Simulation summary

When a surface Si atom (bonded to 3 Ge, and to Al of the adsorbate; level with the adsorbate-free surface's top heavy atom) beside the adsorbed product of the step Si-H* + AlMe3 → Si-AlMe2* + CH4 on Si0.5Ge0.5(100)(2×1) surface with one hydrogen atom bonded to each end of every dimer (adsorbate coverage of 0.82 per nm²) is calculated with r2SCAN+rVV10 (remark: one random arrangement of the alloy; the product may have lower forms), the min. Si-Ge bond distance is 2.39 angstrom, the maximum Si–Ge bond length is 2.46 angstrom and the Si–Al bond length to the adsorbate is 2.45 angstrom.